DFT results

- YPd<sub>2</sub>Al<sub>3</sub> (P6/mmm, #191), +3% biaxial strain in the (10-10) plane, other dimensions held: r2SCAN+SOC D(E) averaged from about 0.2 eV below to about 0.2 eV above E<sub>F</sub> 0.405 states/eV per atom, E<sub>strain</sub> 27.86 meV atom⁻¹, average of the two in-plane principal stresses (tension taken as positive) 7.912 GPa
- ordered W<sub>0.4</sub>Mo<sub>0.6</sub> (R-3m, #166): r2SCAN D(E) averaged from about 0.2 eV below to about 0.2 eV above E<sub>F</sub> 0.483 states/eV per atom
- V<sub>2</sub>Ir<sub>3</sub>Sn (P4/mmm, #123): r2SCAN D(E) averaged from about 0.2 eV below to about 0.2 eV above E<sub>F</sub> 0.845 states/eV per atom
- W<sub>3</sub>TiRh<sub>2</sub> (Fmm2, #42): PBEsol D(E) averaged from about 0.2 eV below to about 0.2 eV above E<sub>F</sub> 0.901 states/eV per atom, orientationally averaged unscreened plasma frequency 3.175 eV, ⟨ρλ⟩ (orientational average) 13.06 10⁻¹⁶ Ω m²
- TaW<sub>3</sub>CN<sub>3</sub> (P3m1, #156): optB86b-vdW D(E) averaged from about 0.2 eV below to about 0.2 eV above E<sub>F</sub> 0.735 states/eV per atom
- tetragonal MoB, +2.25% shear strain between [110] and [001]: PBEsol D(E) averaged from about 0.2 eV below to about 0.2 eV above E<sub>F</sub> 0.334 states/eV per atom, E<sub>strain</sub> 3.652 meV atom⁻¹, shear stress σ<sub>s</sub> 5.112 GPa
- Sc<sub>3</sub>Pd<sub>2</sub>Ni (P4/mmm, #123): OFR2 D(E) averaged from about 0.2 eV below to about 0.2 eV above E<sub>F</sub> 0.598 states/eV per atom
- HfNb<sub>2</sub>N (P4/nmm, #129): r2SCAN D(E) averaged from about 0.2 eV below to about 0.2 eV above E<sub>F</sub> 0.770 states/eV per atom
- Ti<sub>2</sub>CuAg<sub>3</sub> (P-6m2, #187), -0.75% biaxial strain in the (11-20) plane: LDA (VWN) D(E) averaged from about 0.2 eV below to about 0.2 eV above E<sub>F</sub> 0.766 states/eV per atom
- Ti<sub>3</sub>STe<sub>5</sub> (P3m1, #156): BEEF-vdW D(E) averaged from about 0.2 eV below to about 0.2 eV above E<sub>F</sub> 0.513 states/eV per atom
- L12 MnPt3 (Pm-3m), +1% biaxial strain in the (111) plane: LDA (VWN) D(E) averaged from about 0.2 eV below to about 0.2 eV above E<sub>F</sub> 0.880 states/eV per atom, average electron speed at the Fermi level 3.800 10⁵ m/s, spin polarization near E<sub>F</sub> 28.87 %, largest atomic spin magnetic moment 3.722 Bohr magnetons; vs expt.: unstrained MnPt3 (Cu3Au type, Pm-3m): ordered moment 3.6 μB (for Mn, 77 K, atomically ordered)
- NbO (Pm-3m, #221), +1% uniaxial strain along [111]: WC D(E) averaged from about 0.2 eV below to about 0.2 eV above E<sub>F</sub> 0.381 states/eV per atom, E<sub>strain</sub> 1.107 meV atom⁻¹, axial stress under uniaxial loading (tensile positive) 2.979 GPa
- CaRuCu2 (R3m): PBEsol D(E) averaged from about 0.2 eV below to about 0.2 eV above E<sub>F</sub> 0.731 states/eV per atom, average electron speed at the Fermi level 2.389 10⁵ m/s, G<sub>Hill</sub> 33.47 GPa, modulus of elasticity (Hill average) 87.66 GPa, C<sub>11</sub> 204.0 GPa, C<sub>12</sub> 85.15 GPa
- Sc<sub>3</sub>Zn<sub>2</sub>Ga (P-3m1, #164), +1.6% biaxial strain in the (0001) plane: BLYP D(E) averaged from about 0.2 eV below to about 0.2 eV above E<sub>F</sub> 0.851 states/eV per atom
- SrMgPd<sub>2</sub> (R-3m, #166): r2SCAN D(E) averaged from about 0.2 eV below to about 0.2 eV above E<sub>F</sub> 0.402 states/eV per atom, average electron speed at the Fermi level 5.993 10⁵ m/s, orientationally averaged unscreened plasma frequency 5.155 eV, intraband plasma frequency ω<sub>p</sub> (E ∥ ab) 5.717 eV, c-axis Drude plasma frequency 3.788 eV, ⟨ρλ⟩ (orientational average) 14.15 10⁻¹⁶ Ω m²
- TiGe<sub>2</sub> (P6<sub>2</sub>22, #180): HSE06 D(E) averaged from about 0.2 eV below to about 0.2 eV above E<sub>F</sub> 0.346 states/eV per atom